Formula	System	Functional	Remark	Resonant phonon-scattering frequency [THz]
zinc-blende SiC	interstitial H atom, defect charge of +1	r2SCAN + T-matrix	not checked against measurements; the defect's scattering is probably a little low; a weak resonance can come from the cell's size; rough, as an atom is too loosely held to be harmonic; its structure depends on the supercell's size	2.0